Simulation summary

formula & space group & system & functional & remark & surface energy [J/m2] \\
\hline
Hf2 Ru1 Zn1(110) slab & P4/mmm & d$_{slab}$ = 13.6 Å & HSE06 & doubtful: it includes the strain energy of another functional's geometry & 1.96 \\